{"compound": "tetragonal Ni4NbAs2", "space_group": "#136", "method": "r²SCAN", "bulk modulus [GPa]": 202}
{"compound": "Nb3SeS3", "space_group": "P63/m", "method": "r²SCAN", "bulk modulus [GPa]": 85}
{"compound": "rhombohedral PdMnTi2Sb2", "space_group": "#160", "method": "r²SCAN", "bulk modulus [GPa]": 100}
{"compound": "cubic Pb3Gd", "space_group": "#221", "method": "r²SCAN", "bulk modulus [GPa]": 54}
{"compound": "monoclinic InHg2CuSe4", "space_group": "#8", "method": "r²SCAN", "bulk modulus [GPa]": 52}
{"compound": "Pb4Sn11MoTe16", "space_group": "I4/mmm", "method": "r2SCAN+rVV10", "bulk modulus [GPa]": 39}
{"compound": "Ba2SrPd", "space_group": "Immm", "method": "r²SCAN", "bulk modulus [GPa]": 13}
{"compound": "tetragonal Zn2Au2Ba", "space_group": "#129", "method": "r2SCAN+rVV10", "bulk modulus [GPa]": 70}